First-principles data

r2SCAN run on Pt2RuNi (I4/mmm) finished: abs(m_spin) on Ni (SOC) = 0.61 μB
r2SCAN+rVV10 run on Cs3NaU3Se8 (R-3m) finished: abs(m_spin) on U (SOC) = 1.88 μB, net spin magnetisation including spin-orbit coupling = 5.68 μB per formula unit
r2SCAN run on Sn4Ni2Co (R-3m) finished: abs(m_spin) on Co (SOC) = 1.44 μB
r2SCAN+U run on Cs5Np2F12 (P-1) finished: abs(m_spin) on Np (SOC) = 2.91 μB, net spin magnetisation including spin-orbit coupling = 6.73 μB per formula unit
r2SCAN run on CuPt8Fe2 (C2/m) finished: abs(m_spin) on Fe (SOC) = 3.43 μB, net spin magnetisation including spin-orbit coupling = 8.77 μB per formula unit
r2SCAN run on PuPaO4 (R-3m) finished: abs(m_spin) on Pu (SOC) = 4.20 μB
r2SCAN run on Pt2Ni3 (P-1) finished: abs(m_spin) on Ni (SOC) = 0.91 μB, abs(m_spin) on Pt (SOC) = 0.31 μB, net spin magnetisation including spin-orbit coupling = 3.12 μB per formula unit
r2SCAN run on Pu3NaCs2O12 (R-3m) finished: abs(m_spin) on Pu (SOC) = 0.95 μB, net spin magnetisation including spin-orbit coupling = 0.97 μB per formula unit